Crystal & expt. & Method & Bulk modulus [GPa] \\
\hline
cubic STO & bulk modulus 174 GPa (perovskite, isotropic aggregate) & r²SCAN & 183 \\